{"compound": "hydroxylated β-Ga₂O₃(010) with 5.8 terminal and 5.8 bridging OH per nm²", "system": "etch step *Ga + *OH + HI(g) → *Ga-I + H2O(g) (HI turning OH into H2O), lateral cell size: 1.37 nm²", "method": "HSE06-D3(BJ)//r2SCAN+rVV10", "remark": "not checked against measurements; a better way to the gas may need less", "desorption energy of the gas-phase product [eV]": 1.25}
{"compound": "otherwise H-terminated AlN(0001)", "system": "reaction OH* + H* → O* + H2(g) (elimination from an adsorbed fragment; the group's H leaves with the other site's H, and its O atom bonds to that site) at two neighbouring top atoms (Al-OH and Al-H), H on 3 of every 4 surface atoms, 1.00 nm² slab cell", "method": "rev-vdW-DF2//r2SCAN+rVV10", "remark": "not checked against measurements; the surface rearranged as it relaxed", "E_des of the gaseous product [eV]": 0.11}
{"compound": "Si(100)-2×1 fully terminated by H–Si–Si–H dimers", "system": "reaction Si-H* + SiH2(NMe2)2 → Si-SiH2(NMe2)* + HNMe2 (ligand exchange on a hydrogen-ended surface), computational cell spanning 1.18 nm^2", "method": "HSE06-D3(BJ)//r2SCAN+rVV10", "remark": "not checked against measurements; includes a rearrangement after desorption; the by-product is still bonded", "desorption energy E_des of the gaseous product [eV]": -0.20}
{"compound": "β-Si₃N₄(0001) with a mixed termination of 6.0 NH and 6.0 F per nm²", "system": "etch step (*N)SiF3 + COF2(g) → *N(COF) + SiF4(g) (COF2 breaking the last Si-N back bond; once the site has reacted with 2 HF), lateral cell size: 1.50 nm²", "method": "HSE06-D3(BJ)//r2SCAN+rVV10", "remark": "not checked against measurements; a better way to the gas may need less", "desorption energy of the gas-phase product [eV]": 0.31}